First-principles data

| formula | space group | system | theory | result |
|---|---|---|---|---|
| Rb2VF2Br4 | I4/mmm | - | HSE | net magnetic moment μ 0.11 μ_B/atom |
| Y$_3$ZnGa$_2$ | P$\bar{3}$m1 | - | PET-MAD-S 1.6 (machine-learned potential) | enthalpy of formation -0.60 eV/atom |
| Ca$_2$Pd$_4$AlGe$_3$ | P$\bar{4}$m2 | Pb$_{\mathrm{Al}}$, 1 in every 4 substituted | GGA-PBEsol | substitutional energy 1.24 eV |
| AgSn$_5$ | Fmmm | - | GGA-PBEsol | unit-cell parameter a 9.539 angstrom; unit cell dimension b 9.547 angstrom; lattice parameter c 13.58 angstrom |